Computed values

Task: estimate the GFN1-xTB (tight binding) result for wurtzite AsGa (+1.5% biaxial strain in the (0001) plane).
Answer: E(ε) − E(0) 4.056 meV atom⁻¹ and mean in-plane stress (negative in compression) 1.756 GPa

Q: What does SevenNet-0 (machine-learned potential) give for CGe₆Si₅ [P3m1] (-1.6% biaxial strain in the (11-20) plane)?
A: The E(ε) − E(0) is 4.155 meV atom⁻¹ and the mean in-plane stress (negative in compression) is -2.054 GPa.

Task: estimate the PBE+D3(BJ) result for ordered ZnSe₀.₈Te₀.₂ [I4̄m2] (+2% biaxial strain in the (100) plane).
Answer: E(ε) − E(0) 6.677 meV atom⁻¹ and mean in-plane stress (negative in compression) 2.188 GPa

Q: What does PET-OMat-S (machine-learned potential) give for Co₄CrFeGe₂ [R3̄m] (-1% biaxial strain in the (0001) plane)?
A: The E(ε) − E(0) is 2.948 meV atom⁻¹ and the mean in-plane stress (negative in compression) is -4.022 GPa.

Task: estimate the MACE-MPA-0 (machine-learned potential) result for infinite-layer CaCuO₂ (+3.6% biaxial strain in the (001) plane).
Answer: E(ε) − E(0) 36.65 meV atom⁻¹ and mean in-plane stress (negative in compression) 12.67 GPa

Task: estimate the MACE-MPA-0 (machine-learned potential) result for C15 V₂Zr [Fd3̄m] (+2.4% biaxial strain in the (001) plane).
Answer: E(ε) − E(0) 5.088 meV atom⁻¹ and mean in-plane stress (negative in compression) 1.986 GPa

Q: What does SevenNet-l3i5 (machine-learned potential) give for NiZnSn2 [P-3m1] (-3% biaxial strain in the (0001) plane)?
A: The E(ε) − E(0) is 12.34 meV atom⁻¹ and the mean in-plane stress (negative in compression) is -3.362 GPa.

Q: What does MACE-MPA-0 (machine-learned potential) give for CoNi₂PdSi₈ [Cm] (+1.6% biaxial strain in the (010) plane, other dimensions held)?
A: The E(ε) − E(0) is 7.313 meV atom⁻¹ and the mean in-plane stress (negative in compression) is 5.019 GPa.

Q: What does PET-MAD-S 1.6 (machine-learned potential) give for InIr₄LiO₈ [F4̄3m] (+2% biaxial strain in the (001) plane)?
A: The E(ε) − E(0) is 4.820 meV atom⁻¹ and the mean in-plane stress (negative in compression) is 3.168 GPa.

Task: estimate the SevenNet-0 (machine-learned potential) result for Sr2TiRuO6 [P4/mmm] (-0.75% biaxial strain in the (001) plane).
Answer: E(ε) − E(0) 1.205 meV atom⁻¹ and mean in-plane stress (negative in compression) -2.114 GPa

Task: estimate the vdW-DF2 result for AuIn4 [Ccce] (-2% biaxial strain in the (010) plane) (remark: doubtful).
Answer: E(ε) − E(0) 3.099 meV atom⁻¹

Task: estimate the PET-MAD-S 1.6 (machine-learned potential) result for NbP [P6̄m2] (+0.75% biaxial strain in the (0001) plane).
Answer: E(ε) − E(0) 1.556 meV atom⁻¹ and mean in-plane stress (negative in compression) 2.053 GPa

Q: What does DFT (PBEsol) give for SeSn₃Te₂ [P3̄m1] (+1.2% biaxial strain in the (0001) plane)?
A: The E(ε) − E(0) is 1.778 meV atom⁻¹ and the mean in-plane stress (negative in compression) is 0.803 GPa.

Task: estimate the PET-OMat-S+D3(BJ) (machine-learned potential) result for Cd2ZnSTe2 [Imm2] (-2% biaxial strain in the (001) plane).
Answer: E(ε) − E(0) 3.389 meV atom⁻¹ and mean in-plane stress (negative in compression) -0.977 GPa

Task: estimate the DFT (PBEsol) result for ordered AlP₀.₅As₀.₂₅Sb₀.₂₅ [Pmm2] (-2% uniaxial strain along [010]).
Answer: E(ε) − E(0) 3.200 meV atom⁻¹ and tension-positive uniaxial stress -2.208 GPa

Q: What does PW91 give for ordered Mg₀.₂₅Zn₀.₇₅O [Cm] (+2% uniaxial strain along [001])?
A: The E(ε) − E(0) is 1.517 meV atom⁻¹ and the tension-positive uniaxial stress is 2.103 GPa.